Computed values

r2SCAN+rVV10 predicts that Ag2HgGeTeSe3 in Cm has an average volume per atom of 27.1 Å^3/atom.
r²SCAN gives tetragonal Ca₂MgIr₂ in P4/mbm an average volume per atom of 21.4 Å^3/atom.